| Compound | Symmetry | Theory | Remark | Result |
|---|---|---|---|---|
| TaSbS5 | I4mm | r2SCAN+rVV10 | - | average DOS within approximately ±0.2 eV of the Fermi level 0.413 states/eV per atom |
| Ba2SnTiO6 | No. 123 | DFT (r2SCAN) | - | calculated VBM–CBM gap 3.01 eV |
| InAlSb2 | No. 115 | DFT-PBE | - | softest optical mode frequency at q = 0 (negative if unstable) 52.63 1/cm |
| TiSn2Se6 | R-3 | DFT (r2SCAN) | doubtful: it includes the strain energy of another functional's geometry | formation energy from the elements -0.63 eV per atom |